Computed values

| compound | system | theory | remark | electron affinity [eV] |
|---|---|---|---|---|
| LaOBiS$_{2}$ | 2D slab | r²SCAN+rVV10 | - | 4.30 |
| ZrSn$_{2}$S$_{6}$ | 2D slab, -1% biaxial strain in its plane | HSE06@PBE | - | 5.34 |
| Sn3PbS2Se2 | sheet, +4.5% biaxial strain in its plane | GGA-PBEsol | doubtful | 3.39 |
| BiSb$_{3}$Se$_{3}$Te$_{3}$ | 2D slab | GGA-PBEsol | doubtful | 4.39 |
| ordered Sn$_{0.5}$Ge$_{0.5}$Se | 2D slab, -1% uniaxial strain along a shortest lattice vector | HSE06 hybrid DFT | doubtful | 3.63 |
| GeSc2Se4 | sheet, +0.75% biaxial strain in its plane | r²SCAN+rVV10 | doubtful | 4.96 |
| NbWReS$_{6}$ | 2D slab, +2.4% biaxial strain in its plane | r2SCAN meta-GGA | - | 4.88 |
| Sn3ZnO4 | sheet, +1.5% biaxial strain in its plane | GGA-PBE | doubtful | 2.46 |
| CdPb$_{5}$O$_{6}$ | 2D slab | revPBE | - | 1.81 |
| MgGeI$_{4}$ | 2D slab | HSE06 hybrid DFT | - | 3.06 |
| ordered PtS$_{0.5}$Se$_{1.5}$ | 2D slab | r²SCAN+rVV10 | doubtful | 4.30 |
| Sb$_{2}$SeTe$_{2}$ | 2D slab, -0.75% uniaxial strain along a shortest lattice vector | r2SCAN meta-GGA | doubtful | 4.13 |
| TiSn$_{2}$S$_{6}$ | 2D slab, +2.25% biaxial strain in its plane | GGA-PBEsol | - | 6.00 |
| tungsten disulfide | 2D slab, +2% biaxial strain in its plane | HSE06@PBE | - | 3.94 |
| BiSbTe$_{3}$ | 2D slab, +3.2% biaxial strain in its plane | PBE+D3(BJ) | - | 4.75 |
| ordered AsSbSe$_{0.5}$Te$_{2.5}$ | 2D slab | HSE06 hybrid DFT | doubtful | 4.28 |